Calculated properties

Q: What does harmonic transition-state theory on r2SCAN+rVV10//rev-vdW-DF2 give for the splitting of an adsorbed NHNH molecule into 2 NH adspecies on Ni(111) (remark: the same calculation in rev-vdW-DF2 missed its lab check on barriers)?
A: The log10 of the forward rate constant in s⁻¹ (200 °C) is 8.2, the log10 of the forward rate constant in s⁻¹ (300 °C) is 9.1, the log10 of the forward rate constant in s⁻¹ (400 °C) is 9.7, the log10 of the backward rate constant in s⁻¹ (300 °C, per site at unit coverages) is -6.2 and the log10 of the reaction probability per collision from the gas (300 °C) is 0.0.

Task: estimate the harmonic transition-state theory on RPBE//rev-vdW-DF2 result for the reaction (CH3)3CNH2* → CH3C(CH2)(CH3)NH2* + H* on Cu(111).
Answer: log10 of the forward rate constant in s⁻¹ (200 °C) -4.9, log10 of the forward rate constant in s⁻¹ (300 °C) -1.9, log10 of the forward rate constant in s⁻¹ (400 °C) 0.2, log10 of the backward rate constant in s⁻¹ (300 °C, per site at unit coverages) 7.2 and log10 of the reaction probability per collision from the gas (300 °C) -19.7

Q: What does harmonic transition-state theory on rev-vdW-DF2 give for the elementary step NBN* + * → BN* + N* on Rh(111) (remark: this method missed its lab check on barriers)?
A: The log10 of the forward rate constant in s⁻¹ (200 °C) is 1.7, the log10 of the forward rate constant in s⁻¹ (300 °C) is 3.6, the log10 of the forward rate constant in s⁻¹ (400 °C) is 5.0 and the log10 of the backward rate constant in s⁻¹ (300 °C, per site at unit coverages) is 1.4.

Task: estimate the harmonic transition-state theory on rev-vdW-DF2 result for *CHNH2 → *CHNH + *H on CoSi2(111) (Si-terminated) (remark: this method missed its lab check on barriers).
Answer: log10 of the forward rate constant in s⁻¹ (200 °C) 5.9, log10 of the forward rate constant in s⁻¹ (300 °C) 7.4, log10 of the forward rate constant in s⁻¹ (400 °C) 8.4 and log10 of the backward rate constant in s⁻¹ (300 °C, per site at unit coverages) 3.6